Computed values

rutile ZnF2 was studied in DFT-r2SCAN, where its formation energy from the elements equals -2.59 eV atom⁻¹. Experimentally, it has a formation enthalpy of -764 kJ/mol (298 K).